1. Mo$_{8}$Nb$_{2}$V (P1): DFT (r2SCAN) mean atoms-in-molecules (AIM) charge on Nb 0.50 e, mean atoms-in-molecules (AIM) charge on V 0.61 e, mean atoms-in-molecules (AIM) charge on Mo -0.20 e
2. AgGaPdSc (F$\bar{4}$3m): DFT (r2SCAN) mean atoms-in-molecules (AIM) charge on Sc 1.61 e, mean atoms-in-molecules (AIM) charge on Pd -1.03 e, mean atoms-in-molecules (AIM) charge on Ag -0.60 e, mean atoms-in-molecules (AIM) charge on Ga 0.03 e
3. AlPtSn (F$\bar{4}$3m): DFT (r2SCAN) mean atoms-in-molecules (AIM) charge on Pt -2.53 e, mean atoms-in-molecules (AIM) charge on Al 1.90 e, mean atoms-in-molecules (AIM) charge on Sn 0.63 e
4. ordered Rb$_{0.5}$Na$_{0.5}$MgAs (P4mm): r2SCAN+rVV10 mean atoms-in-molecules (AIM) charge on Rb 0.72 e, mean atoms-in-molecules (AIM) charge on Na 0.83 e, mean atoms-in-molecules (AIM) charge on Mg 1.58 e, mean atoms-in-molecules (AIM) charge on As -2.35 e
5. TiTa2Ru5B2 (P4/mbm): DFT (r2SCAN) mean atoms-in-molecules (AIM) charge on Ti 1.44 e, mean atoms-in-molecules (AIM) charge on Ta 1.45 e, mean atoms-in-molecules (AIM) charge on Ru -0.76 e, mean atoms-in-molecules (AIM) charge on B -0.28 e
6. Pd$_{9}$Ta$_{2}$Te (P4/mmm): DFT (r2SCAN) mean atoms-in-molecules (AIM) charge on Ta 1.63 e, mean atoms-in-molecules (AIM) charge on Pd -0.36 e, mean atoms-in-molecules (AIM) charge on Te -0.01 e
7. As$_{2}$MoNi (P6$_{3}$/mmc): DFT (r2SCAN) mean atoms-in-molecules (AIM) charge on Mo 0.77 e, mean atoms-in-molecules (AIM) charge on Ni 0.13 e, mean atoms-in-molecules (AIM) charge on As -0.45 e
8. Tb3Ga5 (Pnma): DFT (r2SCAN) mean atoms-in-molecules (AIM) charge on Tb 1.42 e, mean atoms-in-molecules (AIM) charge on Ga -0.85 e
9. GeTe$_{3}$Tl$_{3}$ (P$\bar{1}$): r2SCAN+rVV10 mean atoms-in-molecules (AIM) charge on Tl 0.44 e, mean atoms-in-molecules (AIM) charge on Ge 0.34 e, mean atoms-in-molecules (AIM) charge on Te -0.55 e
10. AgInY$_{2}$ (P4/mmm): DFT (r2SCAN) mean atoms-in-molecules (AIM) charge on Y 1.54 e, mean atoms-in-molecules (AIM) charge on Ag -1.58 e, mean atoms-in-molecules (AIM) charge on In -1.50 e
11. K$_{3}$S$_{8}$Sc$_{3}$Ti (R$\bar{3}$m): DFT (r2SCAN) mean atoms-in-molecules (AIM) charge on K 0.82 e, mean atoms-in-molecules (AIM) charge on Sc 1.89 e, mean atoms-in-molecules (AIM) charge on Ti 1.93 e, mean atoms-in-molecules (AIM) charge on S -1.25 e
12. Cu$_{4}$Sc$_{3}$Si$_{4}$ (Immm): DFT (r2SCAN) mean atoms-in-molecules (AIM) charge on Sc 1.61 e, mean atoms-in-molecules (AIM) charge on Cu -0.62 e, mean atoms-in-molecules (AIM) charge on Si -0.59 e
13. Bi$_{2}$Hf$_{6}$Ru (P$\bar{6}$2m): DFT (r2SCAN) mean atoms-in-molecules (AIM) charge on Hf 0.98 e, mean atoms-in-molecules (AIM) charge on Ru -2.56 e, mean atoms-in-molecules (AIM) charge on Bi -1.66 e
14. C$_{16}$H$_{6}$O$_{8}$Zn$_{2}$ (C2/c): r2SCAN+rVV10 mean atoms-in-molecules (AIM) charge on Zn 1.40 e, mean atoms-in-molecules (AIM) charge on H 0.08 e, mean atoms-in-molecules (AIM) charge on C 0.42 e, mean atoms-in-molecules (AIM) charge on O -1.26 e
15. NTa$_{8}$ (P4$_{2}$/mnm): DFT (r2SCAN) mean atoms-in-molecules (AIM) charge on Ta 0.23 e, mean atoms-in-molecules (AIM) charge on N -1.86 e
16. ScPdZnIn (F-43m): DFT (r2SCAN) mean atoms-in-molecules (AIM) charge on Sc 1.52 e, mean atoms-in-molecules (AIM) charge on Pd -1.20 e, mean atoms-in-molecules (AIM) charge on Zn -0.36 e, mean atoms-in-molecules (AIM) charge on In 0.04 e
17. Au$_{7}$Rb$_{4}$Sn$_{2}$ (R$\bar{3}$m): DFT (r2SCAN) mean atoms-in-molecules (AIM) charge on Rb 0.79 e, mean atoms-in-molecules (AIM) charge on Au -0.55 e, mean atoms-in-molecules (AIM) charge on Sn 0.35 e
18. F$_{12}$KSc$_{3}$Tl$_{2}$ (R$\bar{3}$m): DFT (r2SCAN) mean atoms-in-molecules (AIM) charge on K 0.91 e, mean atoms-in-molecules (AIM) charge on Tl 0.89 e, mean atoms-in-molecules (AIM) charge on Sc 2.25 e, mean atoms-in-molecules (AIM) charge on F -0.79 e
19. Zr6Co16Si7 (Fm-3m): DFT (r2SCAN) mean atoms-in-molecules (AIM) charge on Zr 1.48 e, mean atoms-in-molecules (AIM) charge on Co -0.49 e, mean atoms-in-molecules (AIM) charge on Si -0.15 e
20. BaLi$_{2}$Se$_{4}$Sn (I$\bar{4}$2m): r2SCAN+rVV10 mean atoms-in-molecules (AIM) charge on Li 0.89 e, mean atoms-in-molecules (AIM) charge on Ba 1.48 e, mean atoms-in-molecules (AIM) charge on Sn 1.31 e, mean atoms-in-molecules (AIM) charge on Se -1.14 e
21. CuSb6O8(SO4)2 (P-1): r2SCAN+rVV10 mean atoms-in-molecules (AIM) charge on Cu 1.21 e, mean atoms-in-molecules (AIM) charge on Sb 2.04 e, mean atoms-in-molecules (AIM) charge on O -1.35 e, mean atoms-in-molecules (AIM) charge on S 4.04 e
22. CsY10C4I18 (P-1): r2SCAN+rVV10 mean atoms-in-molecules (AIM) charge on Cs 0.86 e, mean atoms-in-molecules (AIM) charge on Y 1.82 e, mean atoms-in-molecules (AIM) charge on C -1.56 e, mean atoms-in-molecules (AIM) charge on I -0.71 e
23. C$_{15}$H$_{13}$NO$_{3}$ (P$\bar{1}$): r2SCAN+rVV10 mean atoms-in-molecules (AIM) charge on C 0.05 e, mean atoms-in-molecules (AIM) charge on H 0.07 e, mean atoms-in-molecules (AIM) charge on O -0.71 e, mean atoms-in-molecules (AIM) charge on N 0.43 e
24. Y2P (Pnma): DFT (r2SCAN) mean atoms-in-molecules (AIM) charge on Y 1.08 e, mean atoms-in-molecules (AIM) charge on P -2.15 e
25. Fe$_{3}$Pt$_{2}$Rh (P4/mmm): DFT (r2SCAN) mean atoms-in-molecules (AIM) charge on Fe 0.76 e, mean atoms-in-molecules (AIM) charge on Rh -0.66 e, mean atoms-in-molecules (AIM) charge on Pt -0.81 e
26. Al$_{3}$RuZr$_{2}$ (R$\bar{3}$m): DFT (r2SCAN) mean atoms-in-molecules (AIM) charge on Zr 1.22 e, mean atoms-in-molecules (AIM) charge on Ru -3.56 e, mean atoms-in-molecules (AIM) charge on Al 0.37 e
27. TiV8 (I4/mmm): DFT (r2SCAN) mean atoms-in-molecules (AIM) charge on Ti 0.81 e, mean atoms-in-molecules (AIM) charge on V -0.10 e
28. Ga$_{2}$Ir$_{5}$La$_{2}$ (R$\bar{3}$m): DFT (r2SCAN) mean atoms-in-molecules (AIM) charge on La 1.58 e, mean atoms-in-molecules (AIM) charge on Ir -0.84 e, mean atoms-in-molecules (AIM) charge on Ga 0.52 e
29. nickel monoboride (Pnma): DFT (r2SCAN) mean atoms-in-molecules (AIM) charge on Ni 0.27 e, mean atoms-in-molecules (AIM) charge on B -0.27 e
30. barium hexachloroplatinate (C2/c): r2SCAN+rVV10 mean atoms-in-molecules (AIM) charge on Ba 1.63 e, mean atoms-in-molecules (AIM) charge on Pt 1.06 e, mean atoms-in-molecules (AIM) charge on Cl -0.45 e
31. BrCs$_{2}$F (P4/nmm): r2SCAN+rVV10 mean atoms-in-molecules (AIM) charge on Cs 0.86 e, mean atoms-in-molecules (AIM) charge on Br -0.84 e, mean atoms-in-molecules (AIM) charge on F -0.88 e
32. C$_{11}$H$_{20}$AuClN$_{4}$O (P$\bar{1}$): r2SCAN+rVV10 mean atoms-in-molecules (AIM) charge on N -1.34 e, mean atoms-in-molecules (AIM) charge on H 0.10 e, mean atoms-in-molecules (AIM) charge on Au 0.17 e, mean atoms-in-molecules (AIM) charge on C 0.46 e, mean atoms-in-molecules (AIM) charge on O -1.19 e, mean atoms-in-molecules (AIM) charge on Cl -0.78 e